Formula, Space group, Theory, Remark, ω_max(Γ) [1/cm]
monoclinic In₂ZnHfN₄, Pm, r2SCAN, without LO-TO splitting, 678